formula  symmetry  case  method  mean distance to the nearest neighbour [Å]  height between the outermost atoms [Å]  mean spacing of the layers [Å]
ZrSSe  P-3m1  sheet, 3 layers  PBE+D3(BJ)  2.613  15.45  6.092